Calculated properties

Task: estimate the r2SCAN+rVV10 result for C12H8IN3 (P-1).
Answer: 44 component of the elastic stiffness tensor in Voigt notation 3.3 GPa, 55 component of the elastic stiffness tensor in Voigt notation 4.1 GPa, 66 component of the elastic stiffness tensor in Voigt notation 5.6 GPa, 14 component of the elastic stiffness tensor in Voigt notation 0.5 GPa, 15 component of the elastic stiffness tensor in Voigt notation 1.8 GPa and 16 component of the elastic stiffness tensor in Voigt notation 0.2 GPa